I1 stacking fault on (0 0 0 1) with displacement vector 1/6[2 0 -2 3] in hcp Ru
functional: r2SCAN + Landauer transport
remark: this method missed its lab check
area-normalized resistance: 0.208 fΩ m²
average probability of electron reflection: 25.9 %
Landauer conductance per unit area: 1.240 ×10¹⁵ S/m²

Σ27 (552)[1-10] symmetric tilt grain boundary in bcc Mo
functional: PBEsol + Landauer transport
remark: the same calculation in r2SCAN missed its lab check
area-normalized resistance: 0.686 fΩ m²
average probability of electron reflection: 45.8 %
Landauer conductance per unit area: 0.6671 ×10¹⁵ S/m²

stacking fault on (0 0 1) with displacement vector 1/4[1 1 0] in C54 TiSi2, with a the shortest axis and c the longest
functional: LAK + Landauer transport
remark: the same calculation in r2SCAN missed its lab check on pure metals' clean boundaries
area-normalized resistance: 0.908 fΩ m²
average probability of electron reflection: 32.8 %
Landauer conductance per unit area: 0.3617 ×10¹⁵ S/m²

the Σ51 (551)[1-10] symmetric tilt grain boundary in bcc W
functional: PBEsol + SOC + Landauer transport
remark: the same calculation in r2SCAN missed its lab check
area-normalized resistance: 1.28 fΩ m²
average probability of electron reflection: 49.2 %
Landauer conductance per unit area: 0.3859 ×10¹⁵ S/m²